Calculated properties

fcc Cu bicrystal with substitutional Mn at its Σ5 (210)[001] symmetric tilt boundary, one Mn atom per 0.14 nm² of boundary, pulled along its normal at 0 K with the lateral lattice held, 30-site bicrystal 3.6 Å across at its narrowest with boundaries 12 Å apart, strain counted from the clean bicrystal's length, tension positive by PBEsol -> normal stress at 18% elongation 19.5 GPa, normal stress at 21% elongation 20.5 GPa, normal stress at 22.5% elongation 20.5 GPa